Computed values

Q: What does r²SCAN give for Zn2B2O5 [P-1]?
A: The enthalpy of formation is -2.16 eV per atom.

Task: estimate the r²SCAN result for CdS2O7 [P-1].
Answer: enthalpy of formation -1.40 eV per atom

Task: estimate the r²SCAN result for orthorhombic MgThS3 [Pnma].
Answer: enthalpy of formation -2.03 eV per atom

Q: What does r2SCAN+U give for Na7V2F11 [C2/m]?
A: The enthalpy of formation is -2.90 eV per atom.

Task: estimate the r²SCAN result for tetragonal BaMnAsF [P4/nmm].
Answer: enthalpy of formation -2.22 eV per atom

Task: estimate the PBE result for tetragonal LaCo2As2 [P4/nmm].
Answer: enthalpy of formation -0.75 eV per atom

Q: What does r²SCAN give for orthorhombic SmAcAl [Pnma]?
A: The enthalpy of formation is -0.24 eV per atom.

Task: estimate the r²SCAN result for LiMgIrSb [F-43m].
Answer: enthalpy of formation -0.49 eV per atom

Q: What does r2SCAN+U give for rhombohedral Li3Mn4O8 [R-3m]?
A: The enthalpy of formation is -2.04 eV per atom.

Task: estimate the r²SCAN result for monoclinic BaCoMnOS2 [P21/m].
Answer: enthalpy of formation -1.64 eV per atom

Q: What does r²SCAN give for cubic SrLu2O4 [Fd-3m]?
A: The enthalpy of formation is -3.59 eV per atom.

Q: What does r²SCAN give for rhombohedral Th3NpO8 [R-3m]?
A: The enthalpy of formation is -4.06 eV per atom.

Q: What does rev-vdW-DF2 give for hexagonal HoHBr2 [P63/mmc]?
A: The enthalpy of formation is -1.58 eV per atom.

Q: What does r²SCAN give for rhombohedral Pr2NiCoO6 [R-3]?
A: The enthalpy of formation is -2.46 eV per atom.

Task: estimate the r²SCAN result for orthorhombic IrSbP [P21212].
Answer: enthalpy of formation -0.58 eV per atom

Q: What does r2SCAN+rVV10 give for orthorhombic SrNiN [Pnma]?
A: The enthalpy of formation is -0.62 eV per atom.